Computed values

We ran PBEsol+DMFT on the (001) As1 Cr1 Se1 surface (#198) (6.0 Å film) and found that its largest paramagnetic-state d-shell local moment at long times is 3.135 μB and its maximum equal-time d-shell moment is 3.404 μB.
When a hydrogen dopant on an oxygen site in reidite (zirconium silicate) (1 in 16) is calculated with r²SCAN+rVV10, the total magnetization of the cell is 1 μB and the highest spin magnetic moment among all atomic sites is 0.257 μB.
When the (001) Ge1 Pt1 Sc1 surface (#62) (3.7 Å film) is calculated with r²SCAN+SOC, the electron work function is 3.21 eV.
When P substituting for As in Rb2KAs (P63/mmc) (1 in 8) is calculated with HSE06 hybrid DFT, the calculated maximum bandgap in the neighbourhood of the Fermi energy is 0.519 eV and the calculated E<sub>gap</sub> (HOMO-LUMO) is 0.519 eV.
When a germanium dopant on an aluminum site in Al1 F6 Fr2 Tl1 (#225) (25% Ge) is calculated with DFT (PBEsol), the calculated maximum bandgap in the neighbourhood of the Fermi energy is 3.053 eV and the calculated E<sub>gap</sub> (HOMO-LUMO) is 0.000 eV.
We ran DFT-LDA on the (11-20) Ni6 Pd1 surface (#166) (6.3 Å film) (remark: doubtful: it includes the strain energy of another functional's geometry) and found that its specific surface energy is 2.84 J m⁻².
When Be1 Ge1 P4 Sn1 Zn1 (#82) is calculated with r2SCAN meta-GGA, the polycrystalline shear wave velocity is 3.663 km/s and the Debye temperature from elastic wave velocities is 445.2 K.
We ran DFT (PBEsol) on a cadmium dopant on a tin site (site 1 of 2) in Ag1 Cu4 Ni8 Sn3 (#47) (1 in 6) and found that its DOS near E<sub>F</sub> (about ±0.4 eV) is 0.512 states/eV per atom.
When a chlorine dopant on a fluorine site (next to 6 K) in F3 Fr1 K2 (#164) (8.33% Cl) is calculated with r²SCAN+SOC, the calculated maximum bandgap in the neighbourhood of the Fermi energy is 5.651 eV and the calculated E<sub>gap</sub> (HOMO-LUMO) is 5.651 eV.
When the (100) Ge3 La1 Ru1 surface (#107) (8.8 Å film) is calculated with BLYP, the calculated electronic band gap is 0.00 eV.
We ran DFT-LDA on Pt1 Zn8 (#139) and found that its calculated electronic band gap is 0.00 eV.
When a film with its surfaces parallel to the (110) planes of Fe2 Pd1 Ti3 (about 8 Å thick (on the ordered crystal's own axes), with Co for the outermost Fe) is calculated with HSE06 hybrid DFT, the electron work function is 4.29 eV.